formula & system & functional & Hirshfeld charge on Sc [e] & Hirshfeld charge of the amido ligand [e] & Hirshfeld q(OEt) per ligand [e] \\
\hline
gaseous Sc(NH2)(OEt)2 & name: amidodiethoxoscandium & ωB97X-D3(BJ) & 0.78 & -0.25 & -0.27 \\